compound; case; theory; remark; result
InN (P63mc) with O on 6.25% of the N sites (2.0×10²¹ cm⁻³); periodic array of neutral dopants, at the undoped r2SCAN lattice, no spin-orbit coupling; HSE06 on r2SCAN geometries; this method missed its lab check; "cc component of the optical mass tensor for undoped host bands rigidly filled to the same electron density 0.496 mₑ; optical effective mass for E ⊥ c (pure host, rigid bands, equal electron count) 0.536 mₑ"
α-Ga2O3 (R-3c) with F at 4.17% of the O positions and a dopant density of 2.6 × 10²¹ /cm³; periodic array of neutral dopants, at the undoped r2SCAN lattice, no spin-orbit coupling; TASK on r2SCAN geometries; the same calculation in HSE06 missed its lab check; "cc component of the optical mass tensor for undoped host bands rigidly filled to the same electron density 0.567 mₑ; optical effective mass for E ⊥ c (pure host, rigid bands, equal electron count) 0.526 mₑ"
GaAlAs2 (P-4m2) with Zn on 6.25% of the Al sites (6.8×10²⁰ cm⁻³); ordered alloy, periodic array of neutral dopants, at the undoped r2SCAN lattice, no spin-orbit coupling; TASK on r2SCAN geometries; the same calculation in HSE06 missed its lab check; "rigid-band optical effective mass of the undoped host along the c axis at the same hole density 0.475 mₑ; optical (conductivity) effective mass of holes normal to the c axis (undoped host, RBA, same carrier density) 0.480 mₑ"
hexagonal InN (P63mc) in which Te substitutes for 2.78% of the N (dopant concentration 8.9×10²⁰ cm⁻³); periodic array of neutral dopants, at the undoped r2SCAN lattice, no spin-orbit coupling; TASK on r2SCAN geometries; the same calculation in HSE06 missed its lab check; "cc component of the optical mass tensor for undoped host bands rigidly filled to the same electron density 0.367 mₑ; optical effective mass for E ⊥ c (pure host, rigid bands, equal electron count) 0.403 mₑ"
hexagonal 2H-WSe2 (P63/mmc) with Se sites 2.08% occupied by Cl (6.7×10²⁰ dopants/cm³); bulk layered crystal, periodic array of neutral dopants, at the undoped r2SCAN+rVV10 lattice, no spin-orbit coupling; TASK on r2SCAN+rVV10 geometries; the same calculation in HSE06 missed its lab check; "cc component of the optical mass tensor for undoped host bands rigidly filled to the same electron density 0.722 mₑ; optical effective mass for E ⊥ c (pure host, rigid bands, equal electron count) 0.514 mₑ"
Zn2SnO4 (P4122):Ta_Sn 25%, 3.1×10²¹ cm⁻³; periodic array of neutral dopants, at the undoped r2SCAN lattice, no spin-orbit coupling; HSE06 on r2SCAN geometries; this method missed its lab check; "cc component of the optical mass tensor for undoped host bands rigidly filled to the same electron density 0.556 mₑ; optical effective mass for E ⊥ c (pure host, rigid bands, equal electron count) 0.573 mₑ"
cerium-doped R3m InGaZnO4 with a dopant concentration of 1.4×10²¹ cm⁻³ (11.1% of the indium sites); crystal with Ga and Zn in separate layers, periodic array of neutral dopants, at the undoped r2SCAN lattice, no spin-orbit coupling; LAK on r2SCAN geometries; "the same calculation in HSE06 missed its lab check; dopant states pin the Fermi level, so the carrier count is an estimate"; "cc component of the optical mass tensor for undoped host bands rigidly filled to the same electron density 0.350 mₑ; optical effective mass for E ⊥ c (pure host, rigid bands, equal electron count) 0.348 mₑ"
thallium-doped R3m InGaZnO4 with a dopant concentration of 1.4×10²¹ cm⁻³ (11.1% of the zinc sites); crystal with Ga and Zn in separate layers, periodic array of neutral dopants, at the undoped r2SCAN lattice, no spin-orbit coupling; LAK on r2SCAN geometries; the same calculation in HSE06 missed its lab check; "cc component of the optical mass tensor for undoped host bands rigidly filled to the same electron density 0.518 mₑ; optical effective mass for E ⊥ c (pure host, rigid bands, equal electron count) 0.444 mₑ"
InAlP2 (P-4m2) with Se on 6.25% of the P sites (1.4×10²¹ cm⁻³); ordered alloy, periodic array of neutral dopants, at the undoped r2SCAN lattice, no spin-orbit coupling; r2SCAN; the same calculation in HSE06 missed its lab check; "cc component of the optical mass tensor for undoped host bands rigidly filled to the same electron density 0.370 mₑ; optical effective mass for E ⊥ c (pure host, rigid bands, equal electron count) 0.497 mₑ"
hexagonal 2H-WSe2 (P63/mmc) with Se sites 2.08% occupied by Br (6.7×10²⁰ dopants/cm³); bulk layered crystal, periodic array of neutral dopants, at the undoped r2SCAN+rVV10 lattice, no spin-orbit coupling; r2SCAN on r2SCAN+rVV10 geometries; the same calculation in HSE06 missed its lab check; "cc component of the optical mass tensor for undoped host bands rigidly filled to the same electron density 0.534 mₑ; optical effective mass for E ⊥ c (pure host, rigid bands, equal electron count) 0.593 mₑ"